[r2SCAN, under hydrostatic pressure] LiNbO3-type magnesium metastannate: hydrostatic bulk modulus = 175 GPa
[r2SCAN, under hydrostatic pressure] Cs6Cr2O7 (space group P21/c): hydrostatic bulk modulus = 33 GPa
[r2SCAN, under hydrostatic pressure] BaMg6O17P4 (space group R-3m, #166): hydrostatic bulk modulus = 128 GPa
[r2SCAN, under hydrostatic pressure] Lu2O3 (space group Ia-3): hydrostatic bulk modulus = 164 GPa
[r2SCAN, under hydrostatic pressure] iridarsenite (iridium diarsenide) (space group P21/c, #14): hydrostatic bulk modulus = 167 GPa